DFT results

## rock-salt SnAs (Fm3̄m), under an applied pressure of 3 GPa
LDA results
volume: 22.0 Å³ per atom